Calculated properties

H$_{2}$ adsorbed on Si-terminated Mo$_{3}$Si(110) precovered with 8.9 Cl per nm², lateral cell area: 1.35 nm² by rev-vdW-DF2 → intramolecular H–H bond length of the adsorbed species 0.75 Å